Calculated properties

With GGA-PBEsol, we obtain for the complex formed by a missing Ga atom and Sn at the Ga position in zinc blende GaP in F4̄3m (in the lowest form on its migration path) (remark: a rival form or path lies close; not checked against measurements) a lowest principal value of the elastic dipole (positive if it expands the crystal) (charge -2, Fermi level at the valence band top) of -5.4 eV, a middle principal value of the elastic dipole (positive if it expands the crystal) (charge -2, Fermi level at the valence band top) of -4.3 eV and a highest principal value of the elastic dipole (positive if it expands the crystal) (charge -2, Fermi level at the valence band top) of -3.9 eV.
Calculations on an In atom (bonded to 6 O; 3.63 Å from the defect) at interstitial H (charge -1; as a hydroxyl; nearest metals Zn at 2.4 Å, In at 2.4 Å, Zn at 2.4 Å, In at 2.5 Å and Zn at 2.9 Å) in a-InGaZnO (In:Ga:Zn = 5:1:6) with HSE06 on r2SCAN geometries (remark: such values missed their lab check, which had only other elements; a learned potential made the glass; the structure isn't a minimum in HSE06; it may ionize in a larger cell; metals trap two of the electrons, and in HSE06 such forms are almost never as stable as charge +1) yield a quadrupole coupling C_Q of ¹¹⁵In of -146 MHz.
Calculations on diffusion of P along the Σ11 (113)[11̄0] symmetric tilt GB in fcc Ir with GGA-PBEsol (remark: the same calculation in r2SCAN missed its lab check) yield an activation energy including any defect formation (along [1-10]) of 2.68 eV, an activation energy including any defect formation (along [33-2]) of 2.99 eV, an activation energy in the easiest direction minus the bulk's of 0.09 eV and an activation energy in the easiest direction minus the bulk's, plus the segregation energy of -0.89 eV.
Calculations on vacancy-assisted Y migration in titanium silicide TiSi₂ in Fddd (on Ti's site, paired with a vacancy of Ti, axes a < b < c) with r²SCAN yield a Bader charge of Y (at the transition state) of 1.42 e, a magnetic moment of Y (at the transition state) of 0 μB, a relaxation volume (at the transition state) of 24.9 Å³, a shortest Y-Si distance (at the transition state) of 2.69 Å and a shortest Y-Ti distance (at the transition state) of 3.17 Å.
Calculations on an F atom (bonded to 5 Mg of the surface) of the adsorbed product of the step WF6 → WF5* + F* on bare MgO(100) surface (coverage 0.71 per nm²) with r2SCAN ΔSCF on r2SCAN+rVV10 geometries (remark: its lab check passed, but had no case like this; the product may have lower forms) yield a core-level F 1s binding energy (from the vacuum level of the adsorbate-free surface, calibrated to one measured line) of 690.34 eV.
With RPBE, we obtain for a single Sb atom adsorbed at an A-type, square-microfaceted step of Co(0001) a distance to the nearest Co atom (at the step's foot) of 2.64 Å, a Bader charge (at the step's foot) of -0.02 e and a magnitude of its Hirshfeld spin moment (at the step's foot) of 0.10 μB.
Calculations on the reaction Si3H8* → SiH3SiH2* + SiH3* on Si-terminated PtSi(011) (axes b < a < c) precovered with 15.8 Si per nm² (1.58 nm² cell) with rev-vdW-DF2 (remark: not checked against measurements; the surface itself rearranges; the layer rearranges into a lower form than its reference; the search may have missed a lower arrangement of the layer) yield a reaction energy (each species adsorbed separately) of -1.47 eV.
Calculations on the dissociation step *O₂ → 2 *O on the (100) facet of HfN terminated by both Hf and N with harmonic transition-state theory on optB88-vdW//rev-vdW-DF2 (remark: the same calculation in rev-vdW-DF2 missed its lab check on barriers; no saddle was found on the path) yield a log10 of the forward rate constant in s⁻¹ (200 °C) of 13.0, a log10 of the forward rate constant in s⁻¹ (300 °C) of 13.1, a log10 of the forward rate constant in s⁻¹ (400 °C) of 13.1, a log10 of the backward rate constant in s⁻¹ (300 °C, per site at unit coverages) of -15.9 and a log10 of the reaction probability per collision from the gas (300 °C) of 0.0.
With r2SCAN + T-matrix and Boltzmann transport, we obtain for B on Ga's site in α-Ga2O3 in R-3c (charge +4, B relaxed off the site, no free-carrier scattering, averaged over directions) (remark: this method missed its lab check on dopants that give free carriers; the defect's scattering is probably a little low; rough, as an atom is too loosely held to be harmonic) a lattice thermal conductivity at 300 K (1e17 defects/cm³) of 16.3 W/(m K), a lattice thermal conductivity at 300 K (1e18 defects/cm³) of 16.1 W/(m K), a lattice thermal conductivity at 300 K (1e19 defects/cm³) of 14.6 W/(m K), a lattice thermal conductivity at 300 K (1e20 defects/cm³) of 9.44 W/(m K) and a lattice thermal conductivity at 300 K (1e21 defects/cm³) of 3.85 W/(m K).
With HSE, we obtain for Mg on Ti's site next to Y on Ti's site in anatase TiO2 in I41/amd (in its lowest form at each charge) (remark: not checked against measurements) a relaxation volume (charge -1, Fermi level at the valence band top) of 21.1 Å³, a relaxation volume (charge -1, Fermi level at the conduction band bottom) of 21.3 Å³, a slope of the formation energy with tensile biaxial strain in the (001) plane (charge -1, Fermi level at the valence band top) of -193 meV/%, a slope of the formation energy with tensile strain under uniaxial stress along [100] (charge -1, Fermi level at the valence band top, minimum over orientations) of -84 meV/% and a slope of the formation energy with tensile strain under uniaxial stress along [100] (charge -1, Fermi level at the valence band top, maximum over orientations) of -70 meV/%.
Calculations on interstitial He at the C core of the Lomer edge dislocation in SiC in F4̄3m (Burgers vector 1/2⟨110⟩, line along ⟨110⟩, glide plane (001), core structure: 5/7 ring, one defect per 12.3 Å of line) with r²SCAN (remark: this method missed its lab check in Si; the crystal between the cell's cores is strongly sheared) yield a binding energy to the dislocation (positive if they attract, charge 0) of 1.50 eV.
Calculations on bulk InAs (F-43m) in which Sn substitutes for 6.25% of the As (N_Sn = 1.1×10²¹ cm⁻³) (periodic array of neutral dopants, at the undoped r2SCAN+rVV10 lattice) with r²SCAN (remark: not checked against measurements) yield a change from spin-orbit coupling in the Fermi level's depth in the band (undoped host with as many holes in rigid bands) of 0.102 eV.
Calculations on Co at the Y position in cubic Y₂O₃ in Ia3̄ (charge -2, spin 1, on the Y site with 6 O at a mean 2.28 Å, about C1 symmetry, nucleus: Co with 3 O at 2.01 to 2.09 Å, part of the defect and with the most spin) with r2SCAN on HSE06 geometries (remark: transition-metal guests' couplings missed their lab check; the orbital term is left out, and may be large; in a test radical the isotropic part was over 25% off the all-electron value) yield an isotropic ⁵⁹Co hyperfine coupling a of -256 MHz and an axial ⁵⁹Co hyperfine coupling b (A∥ = a + 2b) of -45.0 MHz.
With r2SCAN on HSE06 geometries, we obtain for As on N's site next to Sc on Ga's site in wurtzite GaN in P63mc (charge +2, spin 1, about Cs symmetry, nucleus: N with 4 Ga at 1.91 to 1.97 Å, 3.24 Å from the atom with the most spin, mean of 2 alike) (remark: in a test radical the isotropic part was over 25% off the all-electron value) an isotropic ¹⁴N hyperfine coupling a of 4.46 MHz and an axial ¹⁴N hyperfine coupling b (A∥ = a + 2b) of 2.44 MHz.
With HISS + transition-state theory with a kT/h prefactor, we obtain for an N vacancy near the interface of SiO2 on the polar faces of Al0.25Ga0.75N (0.7 Å into the Al0.25Ga0.75N from interface 2, the N face, (000-1), of Al0.25Ga0.75N against SiO2, total charge +1, reaction: among the atoms of the N vacancy + H2, a step that breaks Al-H, Ga-H, Ga-H and Si-H and forms Al-H, Ga-H, Ga-H and Si-H) (remark: one path at one site in one model; a more direct path may be much lower; not checked against measurements) a log10 of the zero-point-corrected forward rate per second (at 125 °C) of -25.6, a log10 of the zero-point-corrected forward rate per second (at 400 °C) of -9.6, a log10 of the zero-point-corrected reverse rate per second (at 125 °C) of -25.6 and a log10 of the zero-point-corrected reverse rate per second (at 400 °C) of -9.6.
With r2SCAN molecular dynamics, we obtain for one impact of a neutral 25 eV Kr atom on bare Si(100), with buckled dimers (p(2×2)) (incident along the normal, on a line that passes 1.79 Å from Si at the top and 0.84 Å from Si 1.4 Å below the top, slab at 0 K, depths below the host's highest atom, negative above it) (remark: one trajectory, not a mean) a kinetic energy of the projectile (at 1.3 fs) of 25.00 eV, a kinetic energy of the projectile (at 9.8 fs) of 24.90 eV, a kinetic energy of the projectile (at 18.5 fs) of 24.42 eV, a kinetic energy of the projectile (at 27.2 fs) of 23.05 eV, a kinetic energy of the projectile (at 36.3 fs) of 20.15 eV and a kinetic energy of the projectile (at 46.3 fs) of 15.70 eV.